SevenNet-0 (machine-learned potential) run on Pb4SSeTe2 (R3m), +3% biaxial strain in the (0001) plane finished: strain energy = 9.347 meV per atom, average in-plane stress (tensile positive) = 1.575 GPa
PBEsol run on ordered In0.5Ga1.5O3 (R3), -2.4% (0001) biaxial strain finished: strain energy = 16.93 meV per atom, average in-plane stress (tensile positive) = -10.73 GPa
PET-OMat-S (machine-learned potential) run on cubic BaO3Ti, +1.2% (001) biaxial strain finished: strain energy = 3.416 meV per atom, average in-plane stress (tensile positive) = 3.400 GPa
PET-MAD-S 1.6 (machine-learned potential) run on 8H-CSi, +1% (0001) biaxial strain finished: strain energy = 3.479 meV per atom, average in-plane stress (tensile positive) = 5.293 GPa